DFT results

compound; symmetry; functional; result
Y₃NiPt₂In₃; No. 189; r2SCAN; "lowest plasmon 13.04 eV; width of hyperbolic range 0.00 eV"
Hf₂Ni; No. 140; r2SCAN; lowest plasmon 9.03 eV
Zr2IrGa; P21/m; r2SCAN; "lowest plasmon 15.70 eV; width of hyperbolic range 0.00 eV"
Ir3ZnAl2; P4/mmm; r2SCAN; "lowest plasmon 20.39 eV; width of hyperbolic range 0.00 eV"
UAuSi; P-6m2; r2SCAN; lowest plasmon 13.75 eV
ScMgRh4Al2; P4/mmm; r2SCAN; "lowest plasmon 17.22 eV; width of hyperbolic range 0.00 eV"
Ti₃CBi; No. 63; r2SCAN; "lowest plasmon 16.76 eV; width of hyperbolic range 0.00 eV"
ZrPt5Sb; P4/mmm; r2SCAN; "lowest plasmon 19.65 eV; width of hyperbolic range 0.00 eV"
Rh2Sb; Pnma; r2SCAN; "lowest plasmon 20.84 eV; width of hyperbolic range 0.00 eV"
Mg₃Ir₃Si₈; No. 216; r2SCAN; lowest plasmon 19.46 eV
Pt₅AlGe; No. 123; r2SCAN; "lowest plasmon 21.96 eV; width of hyperbolic range 0.00 eV"
Ta₂MoRh; No. 225; r2SCAN; lowest plasmon 11.31 eV
YRh3H6; R32; r2SCAN; "lowest plasmon 14.83 eV; width of hyperbolic range 0.00 eV"
CaMg2Pt; Pnma; r2SCAN; lowest plasmon 7.99 eV
CuBe₂; No. 227; r2SCAN; lowest plasmon 18.21 eV
Ni3In2Se2; R-3m; r2SCAN; "lowest plasmon 15.05 eV; width of hyperbolic range 0.00 eV"